[transition-state theory on optB88-vdW//r2SCAN+rVV10] amorphous SiO2 with 4.1 OH per nm², (benzene)(1,3-cyclohexadiene)ruthenium adsorbed on a full inhibitor layer of (dimethylamino)trimethylsilane (bound by SiMe3(NMe2) + H* → SiC3H9* + C2H7N; 2.8 per nm²), 1.45 nm² cell, gas at 10 Pa (remark: not checked against measurements; one patch of a glass that a learned potential made; the slab has a lower form; with estimated vibrations): log10 of the equilibrium fractional coverage by the intact molecule, ignoring reactions (250 °C) = -6.6
[transition-state theory on rev-vdW-DF2//r2SCAN+rVV10] bare Co(0001) slab, MoCl5 adsorbed, at a gas pressure of 10 Pa, in a 0.84 nm² simulation cell (remark: this method missed its lab check on desorption; the adsorbed molecule has a nearly broken bond): log10 of the equilibrium fractional coverage by the intact molecule, ignoring reactions (250 °C) = 0.0
[transition-state theory on ωB97M-V//r2SCAN+rVV10] amorphous Al2O3 with 7.2×10¹⁴ OH/cm², MoO2Cl2 adsorbed on a full inhibitor layer of butylamine (bound by BuNH2 + OH* → C4H10N* + H2O; 3.6 per nm²), less one molecule per cell,, at a gas pressure of 10 Pa, in a 1.11 nm² simulation cell (remark: not checked against measurements; one patch of a glass that a learned potential made; the slab has a lower form; with estimated vibrations): log10 of the equilibrium fractional coverage by the intact molecule, ignoring reactions (400 °C) = -4.0
[transition-state theory on optB88-vdW//r2SCAN+rVV10] β-Si3N4(0001) with 6.0 OH and 6.0 NH per nm², carrying the product of O-H* + MoF6 → O-MoF5* + HF, H2 adsorbed, at a gas pressure of 10 Pa, in a 1.50 nm² simulation cell (remark: not checked against measurements; the slab has a lower form): log10 of the equilibrium fractional coverage by the intact molecule, ignoring reactions (250 °C) = -7.6
[transition-state theory on rev-vdW-DF2//r2SCAN+rVV10] bare W(110), tetrakis(ethylmethylamido)hafnium adsorbed on a full inhibitor layer of ethanol (bound by EtOH → C2H5O* + ½ H2; 6.7 per nm²), less one molecule per cell,, 1.48 nm² cell, gas at 10 Pa (remark: not checked against measurements; the reference layer relaxed to a lower form; with estimated vibrations): log10 of the equilibrium fractional coverage by the intact molecule, ignoring reactions (250 °C) = -10.6
[transition-state theory on optB88-vdW//r2SCAN+rVV10] bare Mo(110) slab, MoCl5 adsorbed on a full inhibitor layer of ethanol (bound by EtOH → C2H5O* + ½ H2; 5.9 per nm²), less one molecule per cell,, at a gas pressure of 10 Pa, in a 1.54 nm² simulation cell (remark: not checked against measurements; the inhibitors move aside, over an unknown barrier; the reference layer relaxed to a lower form; with estimated vibrations): log10 of the equilibrium fractional coverage by the intact molecule, ignoring reactions (400 °C) = 0.0
[transition-state theory on r2SCAN+rVV10] bare Cu(111) slab, RuO4 adsorbed on a full inhibitor layer of hexanethiol (bound by HexSH → C6H13S* + ½ H2; 6.1 per nm²), less one molecule per cell,, at a gas pressure of 10 Pa, in a 1.48 nm² simulation cell (remark: not checked against measurements; with estimated vibrations): log10 of the equilibrium fractional coverage by the intact molecule, ignoring reactions (250 °C) = 0.0
[transition-state theory on r2SCAN+rVV10] clean (100) surface of TiN, MoO2Cl2 adsorbed on a full inhibitor layer of diethyl sulfide (bound by Et2S → C2H5S* + C2H5*; 2.2 per nm²), at a gas pressure of 10 Pa, in a 1.78 nm² simulation cell (remark: not checked against measurements; with estimated vibrations): log10 of the equilibrium fractional coverage by the intact molecule, ignoring reactions (400 °C) = 0.0
[transition-state theory on optB88-vdW//r2SCAN+rVV10] amorphous HfO2 with 6.7×10¹⁴ OH/cm², HfCl4 adsorbed on a full inhibitor layer of 2,2,6,6-tetramethyl-3,5-heptanedione (enol) (bound by Hthd + OH* → C11H19O2* + H2O; 1.7 per nm²), at a gas pressure of 10 Pa, in a 1.19 nm² simulation cell (remark: not checked against measurements; one patch of a glass that a learned potential made; with estimated vibrations): log10 of the equilibrium fractional coverage by the intact molecule, ignoring reactions (250 °C) = -7.8
[transition-state theory on rev-vdW-DF2//r2SCAN+rVV10] amorphous Ta2O5 with 4.7×10¹⁴ OH/cm², MoO2Cl2 adsorbed on a full inhibitor layer of (dimethylamino)trimethylsilane (bound by SiMe3(NMe2) + H* → SiC3H9* + C2H7N; 3.9 per nm²), less one molecule per cell,, at a gas pressure of 10 Pa, in a 1.27 nm² simulation cell (remark: not checked against measurements; one patch of a glass that a learned potential made; the slab has a lower form; with estimated vibrations): log10 of the equilibrium fractional coverage by the intact molecule, ignoring reactions (400 °C) = -8.9
[transition-state theory on r2SCAN+rVV10] bare Ru(0001) slab, MoCl5 adsorbed on a full inhibitor layer of aniline (bound by aniline → C6H6N* + ½ H2; 1.9 per nm²), at a gas pressure of 10 Pa, in a 1.57 nm² simulation cell (remark: not checked against measurements; the inhibitors move aside, over an unknown barrier; with estimated vibrations): log10 of the equilibrium fractional coverage by the intact molecule, ignoring reactions (400 °C) = 0.0
[transition-state theory on rev-vdW-DF2//r2SCAN+rVV10] Si(100)-(2×1):H with one H per dimer atom, dicarbonyl(methylcyclopentadienyl)(nitrosyl)molybdenum adsorbed, at a gas pressure of 10 Pa, in a 1.18 nm² simulation cell (remark: not checked against measurements): log10 of the equilibrium fractional coverage by the intact molecule, ignoring reactions (250 °C) = -9.5